Computed values

AM05 gives HfGeO4 (space group Cmmm, orthorhombic) a theoretical widest gap near the Fermi level of 1.416 eV and a theoretical gap between filled and empty levels of 1.416 eV.
DFT (r2SCAN) predicts that In3GaTe3Se (space group P1, triclinic) has a density of states within about 0.4 eV of the Fermi level of 0.381 states/eV per atom.
DFT (r2SCAN) gives the (10-10) surface of PtNi2Al3 (space group P-3m1) (3.6 Å film) (remark: doubtful) a density of states within about 0.2 eV of the Fermi level of 0.560 states/eV per atom.
r2SCAN+rVV10 predicts that SnWSe4 (space group P2/m) (remark: doubtful: the cell and its end members may not have kept one structure) has an energy of mixing from SnSe2 and WSe2 in the P-3m1 structure of 54.87 meV/atom.
PBEsol+DMFT gives A15 Mo3Al (space group Pm-3n) a largest lasting moment of a d shell in the paramagnet of 0.000 μB and a largest instantaneous moment of a d shell of 1.756 μB.
HSEsol predicts that the point defect Cl_S (next to 1 Cr and 2 In) in a sheet of InCrS3 (1 in every 12 substituted) has an ionization potential of 6.1 eV.
SevenNet-l3i5 (machine-learned potential) predicts that the point defect C_As (next to 2 B) in InGaBAs3 (space group Imm2, orthorhombic) (1 in every 15 substituted) (remark: doubtful) has a substitution energy of 1.3 eV.
DFT (PBEsol) gives Nb2V2CN3 (space group P3m1, trigonal) (remark: without LO-TO splitting) a highest zone-center phonon frequency of 737 cm⁻¹.
DFT (r2SCAN) gives ZrRuSi (space group Cc, monoclinic) a density of states within about 0.4 eV of the Fermi level of 0.377 states/eV per atom.
DFT (PBEsol) predicts that IrNi3CuAl5 (space group P4mm, tetragonal) (remark: without LO-TO splitting) has a highest zone-center phonon frequency of 406 cm⁻¹.
LAK gives Lu2Sc2HfN4 (space group Cm) (remark: doubtful: it includes the strain energy of another functional's geometry) a formation energy of -1.7 eV per atom.
DFT (LDA) gives the (010) surface of InGaS2Se (space group Cm) (5.7 Å film) an ionization potential of 5.9 eV.
hybrid DFT (HSE06) predicts that the point defect V_Se^0 in Hf5Se4 (space group I4/m, tetragonal) (27-atom simulation cell, Hf-rich chemical potentials) (remark: doubtful: it includes the strain energy of another functional's geometry) has a formation energy of 1.8 eV.
hybrid DFT (HSE06) gives a (010) slab of ordered Ga0.5Al0.5N (space group Pna21, orthorhombic) (slab thickness = 15.7 Å) a theoretical band gap of 3.9 eV.
hybrid DFT (HSE06) gives the point defect H_i^0 in Y2ZnIn (space group Fm-3m, cubic) (32-atom cell, μi = μi(pure element)) (remark: doubtful: it includes the strain energy of another functional's geometry) a formation energy of 0.0 eV.
PET-OMat-S (machine-learned potential) gives a (100) slab of HfV2P (space group Cmcm, orthorhombic) (slab thickness = 8.3 Å) a surface energy of 2.5 J/m².
PBEsol+U predicts that a (11-20) slab of CaPuO4 (space group R-3m, rhombohedral) (slab thickness = 7.7 Å) has a net magnetic moment of 0.3 μB per atom.
DFT (r2SCAN) predicts that the point defect V_Cd^0 in Rb2CaCdF6 (space group Fm-3m, cubic) (40 atoms per supercell) (remark: doubtful) has a net spin moment of the cell of 2 μB.
DFT (r2SCAN) predicts that the point defect Pd_Ga^0 in Zr2Pd2Cu2GaAl (space group P-4m2, tetragonal) (32 atoms per supercell) has a mean outward shift of the defect site's first shell of neighbours of 0.071 Å and a largest shift of a host atom of 0.102 Å.
hybrid DFT (HSE06) gives the point defect Zn_i^0 in MgZn5S5Te (space group P3m1, trigonal) (48-atom cell, μi = μi(pure element)) (remark: doubtful: it includes the strain energy of another functional's geometry) a formation energy of 2.2 eV.
DFT (PBEsol) predicts that a (100) slab of ScCoFeGe2 (space group I-4m2, tetragonal) (slab thickness = 3.9 Å) has a theoretical band gap of 0.0 eV.
r2SCAN+rVV10 predicts that a (010) slab of Ti4Ni2P3 (space group Amm2, orthorhombic) (slab thickness = 21.4 Å) has a density of states within about 0.2 eV of the Fermi level of 0.554 states/eV per atom.
DFT (r2SCAN) predicts that Hf5Zn (space group Cmmm, orthorhombic) has a formation energy of 0.0 eV per atom.
DFT (PBEsol) predicts that a (100) slab of In6PSb5 (space group C2/m, monoclinic) (slab thickness = 12.9 Å) has a work function of 4.6 eV.
DFT (PBEsol) gives the (100) surface of V3Ga2 (space group P4/mbm) (9.8 Å film) a surface energy of 2.6 J/m².
hybrid DFT (HSE06) gives the (10-11) surface of Ti2N (space group P-31m) (9.7 Å film) a density of states within about 0.2 eV of the Fermi level of 0.519 states/eV per atom.
DFT (r2SCAN) predicts that a (100) film of FeCo4Ge (about 15 Å thick (on the ordered crystal's own axes), with Ir for the outermost Co) has a density of states within about 0.2 eV of the Fermi level of 0.840 states/eV per atom, a spin polarisation near the Fermi level of -48.57 % and a largest spin moment on one atom of 3.043 μB.
DFT (PBEsol) gives Li6S2Se (space group I4/mmm, tetragonal) a hole mass (harmonic mean over directions) of 0.699 m_e, a shear modulus (Hill average) of 30.46 GPa, a Young's modulus (Hill average) of 72.90 GPa, an elastic constant C11 of 81.05 GPa and an elastic constant C12 of 18.21 GPa.
DFT (PBEsol) predicts that BaSr3Hf2Se8 (space group Pm, monoclinic) has a hole mass (harmonic mean over directions) of 1.146 m_e.
r2SCAN+SOC gives the point defect Hf_Zr in Zr4FeCo (space group I422, tetragonal) (1 in every 16 substituted) (remark: doubtful: it includes the strain energy of another functional's geometry) a substitution energy of -0.1 eV.
hybrid DFT (HSE06) predicts that the (100) surface of Ir3Zn (space group I4/mmm) (3.8 Å film) has a work function of 4.9 eV.
DFT (LDA) predicts that a (110) slab of SrCaPtAu (space group F-43m, cubic) (slab thickness = 7.6 Å) has a work function of 3.1 eV.